Simulation summary

MgS₂ (#61) by r2SCAN => volume 19.2 Å³ per atom
UHf2N4 (Cmcm) by r2SCAN => largest atomic moment 1.36 μB, magnetisation 0.00 T, lead of parallel spins over the best other order -28 meV per magnetic atom
Ca₃BN₃ (#123) by r2SCAN => net moment 0.00 μB per atom
CuFe2TiO6 (P1) by a learned potential, on a structure that the potential relaxed and DFT didn't => volume by a learned potential, on a structure that it relaxed and DFT didn't 10.05 Å³ per atom, formation energy by a learned potential, on a structure that it relaxed and DFT didn't -1.961 eV per atom, energy above rivals by a learned potential, on a structure that it relaxed and DFT didn't 48 meV per atom